DFT results

compound, space group, theory, result
KGeCl5, P4/m, r2SCAN+rVV10, energy of formation -1.3 eV per atom
Ca3TeO6, P21/c, DD-r2SCANH with spin-orbit coupling, excess of the least direct gap over the band gap by DD-r2SCANH 0.30 eV
tetragonal Cu3SnS4, -, r²SCAN, volume 19 Å³ per atom
MgGa2S4, I-4, G0W0@r2SCAN, "calculated excess of the least direct gap over the band gap by G0W0, before the exciton 0.00 eV"